Simulation summary

When W4 Zr5 (I4/mmm, no. 139) is calculated with r²SCAN, the electronic DOS in a window of about ±0.2 eV centered on the Fermi energy is 1.085 states/eV per atom.
When Fe1 Mn1 (Cmmm, no. 65) is calculated with r²SCAN (remark: doubtful: it relaxed to a cell whose proportions differ from the given one's by over 8%), the electronic DOS in a window of about ±0.2 eV centered on the Fermi energy is 0.666 states/eV per atom, the spin polarization around the Fermi energy is -10.36 %, the Hill-averaged shear modulus GH is 56.50 GPa, the VRH Young's modulus is 143.5 GPa, the maximum local spin moment is 3.534 Bohr magnetons and the Poisson's ratio (Voigt–Reuss–Hill average) is 0.270.
When Ca4 In3 Rh1 (Pmm2, no. 25) is calculated with AM05, the electronic DOS in a window of about ±0.2 eV centered on the Fermi energy is 0.529 states/eV per atom.
We ran r²SCAN on Cd4HgSeTe4 (I4mm) (on the lattice of Pb4HgSeTe4) (remark: doubtful: a control may not isolate what it is meant to, or may not be quite as described) and found that its electronic DOS in a window of about ±0.2 eV centered on the Fermi energy is 0.542 states/eV per atom.
We ran r²SCAN on La2Zn3Cd5 (C2) and found that its electronic DOS in a window of about ±0.2 eV centered on the Fermi energy is 0.487 states/eV per atom.
When Al1 C1 Ti1 W1 (P-6m2, no. 187) (-1% uniaxial strain along [1-100]) is calculated with r²SCAN, the electronic DOS in a window of about ±0.2 eV centered on the Fermi energy is 0.556 states/eV per atom, the elastic strain energy is 1.221 meV atom⁻¹ and the uniaxial stress (+ tensile, − compressive) is -2.970 GPa.
When Cu1 Pd2 Sn1 (P4/mmm, no. 123) is calculated with GGA-PBEsol, the electronic DOS in a window of about ±0.2 eV centered on the Fermi energy is 0.390 states/eV per atom and the mean Fermi velocity ⟨vF⟩ is 6.948 10⁵ m/s.
We ran r2SCAN+SOC on Ta5Ag (C2/m) and found that its electronic DOS in a window of about ±0.2 eV centered on the Fermi energy is 0.806 states/eV per atom.